Computed values

With DFT (r2SCAN), we obtain for tetragonal Cl$_5$CuFr$_2$ in P4/mmm (biaxially strained by +1.5% in the (001) plane) an out-of-plane strain normal to (001) of -0.785 %. Calculations on tetragonal ordered LaP$_{0.2}$Sb$_{0.8}$ in I4/mmm (biaxially strained by +2.4% in the (001) plane) with DFT (r2SCAN) yield an out-of-plane strain normal to (001) of -0.645 %. With DFT-PBEsol, we obtain for tetragonal ordered BaSn$_{0.5}$Ge$_{0.5}$O$_3$ in P4/mmm (biaxially strained by +1.2% in the (001) plane) an out-of-plane strain normal to (001) of -0.747 %. With hybrid DFT (HSE06), we obtain for tetragonal Br$_2$Cl$_4$SeTl$_2$ in I4/mmm (biaxially strained by +3% in the (001) plane) an out-of-plane strain normal to (001) of -2.736 %.